LAK on r²SCAN geometries gives a Ga atom (bonded to 4 O; 3.23 Å from the defect) at an O vacancy (charge +2; the missing O was bonded to 3 In; nearest metals In at 2.3 Å, In at 2.5 Å, In at 2.7 Å, Ga at 3.2 Å and Ga at 3.6 Å) in low-density a-InGaZnO4 (ρ = 4.75 g/cm³) (remark: such values missed their lab check; a learned potential made the glass; the sign means little, as η is near 1) a ⁷¹Ga quadrupole coupling C_Q (eQV_zz/h) of -12.7 MHz.